[ωB97X-D3(BJ)] gaseous In(SiH2CH3)(CH3)2: μ = 0.75 D
[PBE0-D3(BJ)//ωB97X-D3(BJ)] the gas-phase dissociative electron attachment e⁻ + WCl3 → WCl2⁻ + Cl (remark: not checked against measurements; a ground state's spin is unsure): 0 K thermochemical limit for the reaction = 2.66 eV
[DFT-r2SCAN] non-crystalline In–Ga–Zn oxide with [In]:[Ga]:[Zn] = 3:1:2, In atom (bonded to 7 O; to 6 O without the defect; 2.64 Å from the defect) at interstitial H (charge -1; as a hydroxyl; nearest metals Ga at 2.4 Å, In at 2.6 Å, Zn at 2.7 Å, In at 2.7 Å and In at 2.9 Å) (remark: not checked against measurements; a learned potential made the glass; metals trap two of the electrons, and in HSE06 such forms are almost never as stable as charge +1; includes a lasting rearrangement of the glass; without the cell's charged background, about 0.2 eV higher per unit of positive charge; with the core hole its sign may differ): In 1s XPS binding energy shift (initial-state approximation) referenced to the mean of all In sites in the defect-free film = 0.27 eV, In 1s binding energy shift without final-state effects, relative to the same atom in the absence of the defect = 0.47 eV
[HSE06 + transition-state theory with a kT/h prefactor] O dangling bond (backed by one Si) near the interface of SiO2 on Si(001), 3.8 Å into the amorphous SiO2 from interface 1, total charge 0, reaction: O-H → bare O + H on a nearby anion (remark: one path at one site in one model; a route with other bond changes is lower; not checked against measurements): log10 of the zero-point-energy-corrected forward reaction frequency in Hz (s⁻¹) at 125 °C = -18.7, log10 of the zero-point-energy-corrected forward reaction frequency in Hz (s⁻¹) at 400 °C = -5.6
[r2SCAN+rVV10//rev-vdW-DF2] the reaction HI* → H* + I* on Ni/Si-terminated NiSi(010) (axes b < a < c) (remark: the same calculation in rev-vdW-DF2 missed its lab check; no saddle was found on the path): forward barrier on the proposed reaction coordinate, measured from the adsorbed reactant = 0.05 eV, maximum energy along the proposed reaction path, relative to the gas-phase reactant = -0.42 eV
[a collision-limit estimate on PBE0-D3(BJ)] the gas-phase reaction InH(NMe2)2 → In(NMe2)2 + H (remark: not checked against measurements): log10 of the upper limit to the high-pressure-limit rate constant (s⁻¹) at 200 °C = -13.8, log10 of the upper limit to the high-pressure-limit rate constant (s⁻¹) at 300 °C = -8.5, log10 of the upper limit to the high-pressure-limit rate constant (s⁻¹) at 400 °C = -4.7
[r2SCAN+rVV10] hydroxylated m-HfO2(-111) with terminal and bridging OH coverages of 2.3 and 2.3 nm⁻², Cl atom (in Cl3Si; bonded to Si) of reacted SiCl4 (split into Cl3Si (on Hf and O) and Cl (on Hf)), coverage 0.76 per nm² (remark: other products may be lower): chlorine–silicon bond length = 2.12 Å, vertical position with respect to the top non-H surface atom prior to adsorption = 2.7 Å
[scalar-relativistic Hartree-Fock] magnesium–silicon neutral-atom pair in isolation, lowest electronic state found, relative to the separate atoms (remark: not checked against measurements): interaction energy ΔE_int at 0.35 Å = 1114.4 eV, interaction energy ΔE_int at 0.4 Å = 814.5 eV, interaction energy ΔE_int at 0.45 Å = 622.7 eV, interaction energy ΔE_int at 0.5 Å = 495.3 eV, interaction energy ΔE_int at 0.6 Å = 291.3 eV, interaction energy ΔE_int at 0.7 Å = 171.0 eV
[DFT-HSE06] H_i defect in amorphous In-Zn oxide, cation ratio In:Zn = 1:1 (remark: a learned potential made the glass; not checked against measurements; only 6 of 28 sites gave a value; in r2SCAN it would probably ionise first at some sites; a larger cell would probably lower r2SCAN's barrier at most sites): std. dev. over sites of the lowest single-hop barrier, H from metal to hydroxyl, charge -1 = 0.20 eV
[optB88-vdW//rev-vdW-DF2] reaction Ti(CH3CH(CH3)OH)(CH3CH(CH3)O)2(NH2)* → Ti(CH3CH(CH3)O)2(NH2)* + CH3CH(CH3)OH* on N/Ti-terminated TiN(100) (remark: the same calculation in rev-vdW-DF2 missed its lab check): forward barrier Ea,fwd, referenced to the adsorbed reactant = 0.55 eV
[r2SCAN with semicore states] a-InGaZnO4 obtained at a quenching rate of 270 K ps⁻¹, In atom (bonded to 5 O at 2.07 to 2.33 Å) (the lower in coupling of 2 such), defect-free, quenched sample 4 (remark: such values missed their lab check, which had only other elements; a learned potential made the glass): ¹¹⁵In quadrupole coupling C_Q (eQV_zz/h) = 164 MHz
[DFT-HSE06] cubic scandium oxide, H in an interstitial position (H_i), in its lowest form at each charge (remark: not checked against measurements): minimum principal component of the elastic dipole tensor, charge state +1, Fermi level at the valence band maximum (positive for expansion) = 1.0 eV, elastic dipole tensor, middle principal component, q = +1, EF at VBM, positive if the defect expands the lattice = 2.6 eV, largest elastic dipole eigenvalue at charge +1, Fermi energy at the valence-band maximum (positive if the lattice expands) = 5.0 eV
[HSE06-D3(BJ)//r2SCAN+rVV10] a-SiO2 with an areal fluorine density of 4.1×10¹⁴ cm⁻², ligand transfer F* + Si(CH3)4 → CH3* + SiF(CH3)3, which hands CH3 to a top Si atom (originally bonded to 3 O and 1 F), 1.45 nm² cell (remark: r2SCAN+rVV10 missed its lab check on barriers; one patch of a glass that a learned potential made): ΔE‡ relative to the adsorbed state = 2.69 eV, ETS relative to the separated reactants = 2.13 eV, reverse barrier from the adsorbed products = 2.64 eV, overall barrier including desorption (largest rise from any state to a later one) = 2.69 eV
[rev-vdW-DF2] hydrogen-terminated diamond (111) surface with one H on each surface C, band of the antisymmetric Hf-Cl stretch of Cl bonded to Hf (2 modes per cell) at the reacting site after the step C-H* + HfCl4 → C-HfCl3* + HCl, 0.9 nm² cell (remark: the product may have lower forms): average interatomic distance in the bonds that stretch = 2.330 Å
[transition-state theory on RPBE//r2SCAN+rVV10] otherwise H-terminated Si(001)-(2×1), reaction PH3(g) → PH2* + H* (dissociative adsorption) at the two atoms of one dimer (bare Ge and bare Ge), 2.36 nm² cell (remark: r2SCAN+rVV10 missed its lab check on barriers): log10 of the rate constant in s⁻¹ from the adsorbed state at 800 °C = 8.9, log10 of the rate constant in s⁻¹ from the adsorbed state at 1000 °C = 9.5
[RPBE//rev-vdW-DF2] surface step AlH2(N(CH3)2)* → AlH(N(CH3)2)* + H* on the Al-terminated Al3Ta(110) surface (remark: the top lies below the separated reactants or products): forward barrier Ea,fwd, referenced to the adsorbed reactant = 0.46 eV, ETS − E(gas-phase reactant) = -1.11 eV